Computed values

crystal & space group & case & theory & remark & result \\
\hline
MoSi2 & I4/mmm & free-standing 1.13 nm thick (110) film, 5 atomic layers, with 5.6 H atoms/nm² adsorbed in an ordered layer on the top face & PBEsol on rescaled r²SCAN geometries & this method missed its lab check on elements' work functions & work function (mean of the top and bottom faces) 4.77 eV \\
monoclinic zirconium oxide & P2$_1$/c, #14 & oxygen–zirconium divacancy, charge -3, spin 1/2, on the O site with 3 Zr at a mean 2.09 Å, about C1 symmetry, nucleus: O with 4 Zr at 2.16 to 2.28 Å, 2.25 Å from the atom with the most spin & PBEsol on HSE06 geometries & - & isotropic ¹⁷O hyperfine coupling a -7.78 MHz; axial ¹⁷O hyperfine coupling b (A∥ = a + 2b) -1.72 MHz; net spin on the atom (in its Voronoi cell) 0.014 electrons \\